DFT results

orthorhombic Al1 Ge1 Y1 (010) in Cmcm, orthorhombic, 20.6 Å film; DFT (PBE); calculated Eg: 0.00 eV